First-principles data

At the r2SCAN on HSE06 geometries level, an interstitial Cu atom paired with a C-on-O substitution in baddeleyite-type hafnium dioxide (charge 0, spin 1/2, on the O site with 4 Hf at a mean 2.20 Å, about C1 symmetry) shows a net spin on all the C atoms of 0.60 electrons, a net spin on all the Cu atoms of 0.12 electrons, a net spin on all the Hf atoms of 0.10 electrons and a net spin on all the O atoms of 0.18 electrons.

According to DFT-HSE06, C on O's site next to Mg on Zr's site in monoclinic ZrO2 (space group P21/c) (charge 0, spin 1, on the O site with 3 Zr at a mean 2.09 Å, about C1 symmetry) has a net spin on all the C atoms of 1.20 electrons, a net spin on all the Mg atoms of 0.02 electrons, a net spin on all the O atoms of 0.51 electrons and a net spin on all the Zr atoms of 0.27 electrons.

According to DD-PBE0 on HSE06 geometries, C on O's site next to interstitial K in alpha-quartz SiO2 (space group P3221) (charge 0, spin 1/2, about C1 symmetry) has a net spin on all the C atoms of 0.84 electrons, a net spin on all the K atoms of 0.00 electrons, a net spin on all the O atoms of 0.12 electrons and a net spin on all the Si atoms of 0.05 electrons.

At the r2SCAN on HSE06 geometries level, a Sc-on-Si substitution paired with a Cl-on-C substitution in 4H-carborundum (4H polytype, charge -1, spin 1/2, on the hexagonal site of C and the quasi-cubic site of Si, about C1 symmetry) shows a net spin on all the C atoms of 0.27 electrons, a net spin on all the Cl atoms of 0.03 electrons, a net spin on all the Sc atoms of 0.01 electrons and a net spin on all the Si atoms of 0.70 electrons.